Calculated properties

- intermetallic Ca5Al2Bi6 (Pbam): r2SCAN+rVV10 magnetic moment per atom 0.00 μ_B/atom
- SrIr (R-3m): r2SCAN+rVV10 formation enthalpy -0.26 eV/atom
- ZrGe2 (Cmcm): r2SCAN modulus of rigidity 80 GPa, tensile modulus 194 GPa
- NaCdBi (Pnma): r2SCAN+rVV10 formation enthalpy -0.32 eV/atom
- BiIrO4 (P21/c): r2SCAN (remark: the magnetic order is undecided) largest atomic magnetic moment 0.39 Bohr magnetons, saturation magnetisation μ_0M_s 0.00 T, spin polarization ratio at the Fermi energy (absolute value) 0.00 %, energy of the lowest non-ferromagnetic order relative to the ferromagnetic state -3 meV per magnetic atom
- intermetallic LaAg2Cd (Fm-3m), (211) surface plane: r2SCAN work function φ 3.22 eV
- lithium barium selenide (Li2BaSe2) (P-3m1): HSE06 with spin-orbit coupling difference between the direct and fundamental band gaps (HSE06+SOC) 0.45 eV, Eg(HSE06) − Eg(HSE06+SOC) 0.14 eV
- calcium copper vanadium oxide (Ca7CuV8O16) (C2): HSE06 magnetic moment per atom 0.16 μ_B/atom